With r2SCAN, we obtain for Si-site Ti impurity at the Lomer edge dislocation with C core in SiC (carborundum) (space group F-43m) (Burgers vector 1/2⟨110⟩, line along ⟨110⟩, glide plane (001), core structure: 5/7 ring, one defect per 12.3 Å of line) (remark: the crystal between the cell's cores is strongly sheared) a distance from Ti to its nearest atom (in the bulk, charge 0) of 2.00 Å, a Löwdin charge of Ti (in the bulk, charge 0) of 1.16 e and a relaxation volume (in the bulk, charge 0) of 5.3 Å³.